Simulation summary

With r2SCAN with HSE06 band edges, we obtain for lithium-site platinum in trigonal lithium niobate (remark: such peaks were too low in GaN) a photoluminescence peak energy for radiative recombination of a valence-band hole with the defect in charge state -1 of 1.99 eV.